DFT results

PBEsol gives Na2LiFeH6 in P-3m1, no. 164 a net magnetic moment μ of 0.10 μB per atom.
r²SCAN+D3(BJ)-ATM predicts that C7H3F2N in P21/m, no. 11 has a computed band gap of 3.58 eV.
rVV10 gives Ge2H6O2S in Cmcm (-1.5% uniaxial strain along [010]) a conduction-band effective mass of 0.77 m_e.
N12 predicts that FeTi2Te4 in C2/m, no. 12 has a mean density of states in a window of roughly ±0.2 eV centred on EF of 0.692 states/eV per atom.
HSE06 predicts that YRh2Al2 in I4/mmm, no. 139 (on the lattice of YCo2Al2) has a computed band gap of 0.00 eV.
r²SCAN gives UNi4Zn in F-43m, no. 216 (+2.4% biaxial strain in the (001) plane, other dimensions held) a computed band gap of 0.00 eV.
SCAN+rVV10 gives ordered GaTe0.5Se0.5 in P63mc, no. 186 a mean atomic volume of 27.4 Å3/atom.
r²SCAN gives CrPdAu6 in C2/m a formation enthalpy of -0.09 eV atom⁻¹.